Calculated properties

Formula  Case  Method  Remark  Bond length C-H [Å]  Height above the adsorbate-free surface's top heavy atom [Å]
bare RuAl(110)  C atom (bonded to H, 2 C and Ru; C-C 1.42 to 1.43 Å, C-Ru 2.30 Å; one of 5 alike) of intact adsorbed RuCp2, coverage 1.00 per nm²  r²SCAN+rVV10  partly dissociated, with a bond stretched by over 18%; at best metastable, as a reacted form is lower  1.08  3.2